At the HSE06 ΔSCF on r²SCAN+rVV10 geometries level, an N atom (bonded to 2 C and Sn; N-C 1.44 Å, N-Sn 2.04 Å) of intact adsorbed Sn(NMe2)4 on pristine β-Si₃N₄(0001) (adsorption density 0.67 nm⁻²) (remark: its lab check passed, but had no case like this; the surface is metastable, as it has a lower form) shows a core-level N 1s binding energy (from the vacuum level of the adsorbate-free surface, calibrated to one measured line) of 404.03 eV and a core-level N 1s binding-energy shift (relative to the substrate's own line) of 1.37 eV.